IrRu3 (space group Pmm2, #25), (010) in-plane biaxial strain of +0.75% by rev-vdW-DF2 => density of states within about 0.2 eV of the Fermi energy 0.812 states/eV per atom, ⟨v_F⟩ 5.816 10⁵ m/s